* PdGeO4 (space group No. 65): r2SCAN meta-GGA density 6.73 g/cm³, energy above competing phases 40 meV/atom, cohesive energy 4.29 eV/atom, states at Fermi level 0.05 per eV per atom